| compound | case | functional | remark | ionization potential (IP) [eV] |
|---|---|---|---|---|
| InSb3Te6 | 2D sheet | r2SCAN+D4 | doubtful | 5.0 |
| bismuth sulfide bromide (BiSBr) | 2D sheet, in-plane strain: -1.5%, biaxial | DFT (PBE) | - | 6.6 |
| indium(I) iodide (InI) | 2D sheet | DFT (r2SCAN) | - | 5.1 |
| gallium(II) selenide (GaSe) | 2D sheet | DFT (PBE) | - | 5.8 |
| ordered Zr0.5Hf0.5PCl | 2D sheet | DFT (r2SCAN) | doubtful | 7.0 |
| germanium monoselenide (GeSe) | 2D sheet | MS2 | - | 4.3 |
| BiSbTe3 | 2D sheet | DFT (PBE) | - | 5.1 |
| ordered HfSe1.5S0.5 | 2D sheet, -1.6% uniaxial strain along the shortest lattice vector | revTPSS | - | 5.5 |
| ZrS2 | sheet | HSEsol | - | 7.1 |
| Hf2SSe2Te | sheet | HSEsol | doubtful: the step to a band edge, which was taken from another method's bands, may not hold here | 5.5 |
| HfSn2SSe5 | 2D sheet | HSE06@PBE | doubtful | 6.4 |
| GST124 (GeSb2Te4) | 2D sheet | DFT (PBEsol) | - | 4.8 |
| aluminum monoselenide (AlSe) | 2D sheet, +1.5% uniaxial strain along the shortest lattice vector | DFT (r2SCAN) | - | 5.3 |
| WSe2 | sheet | DFT (PBE) | - | 5.1 |
| HfSeTe | sheet | r2SCAN+D3(BJ)-ATM | - | 5.0 |
| vanadium diselenide (VSe2) | 2D sheet, same cell size and shape as NbSe2 | DFT (PBEsol) | - | 5.6 |
| iridium(III) bromide (IrBr3) | 2D sheet | DFT (PBEsol) | - | 5.7 |
| SnPtS2Se2 | sheet, +2.4% biaxial strain in its plane | HSEsol | doubtful | 6.7 |
| ordered Sn0.5Ge0.5Bi2Se4 | 2D sheet, in-plane strain: -1.2%, biaxial | DFT (LDA) | doubtful | 5.5 |
| ordered BiGaSe0.5S1.5Te | 2D sheet | DFT (PBEsol) | doubtful | 5.1 |
| MoS2 | sheet, +1.5% uniaxial strain along a shortest lattice vector | DFT (r2SCAN) | - | 6.0 |
| ordered In0.75Ga0.25Te0.5Se0.5 | 2D sheet, uniaxial strain ε_yy = -2%, y in-plane and ⊥ shortest lattice vector | DFT (PBEsol) | doubtful | 5.7 |
| NaSbSeTe | 2D sheet, +2.4% uniaxial strain along the shortest lattice vector | HSEsol | - | 5.1 |
| InBiSb4Se6Te3 | 2D sheet, in-plane strain: +4.8%, biaxial | RPBE | doubtful | 5.5 |
| SrBi2Se4 | 2D sheet | PBE+SOC | - | 6.0 |
| YInS2Cl2 | 2D sheet | DFT (PBEsol) | doubtful | 7.1 |
| hafnium disulphide (HfS2) | 2D sheet | rev-vdW-DF2 | - | 6.6 |
| ordered InSbS0.5Te2.5 | 2D sheet, same cell size and shape as Bi2Sb2STe5 | r2SCAN+D3(BJ) | doubtful | 5.7 |
| Mg2GeSe6S | 2D sheet | HSE06@PBE | - | 6.6 |
| SnSSe | 2D sheet, in-plane strain: +2.4%, biaxial | hybrid DFT (HSE06) | doubtful | 6.8 |
| zirconium nitride chloride (ZrNCl) | 2D sheet, uniaxial strain ε_yy = -0.75%, y in-plane and ⊥ shortest lattice vector | DFT (PBEsol) | - | 6.6 |
| ScTeCl | 2D sheet | DFT (PBE) | - | 7.0 |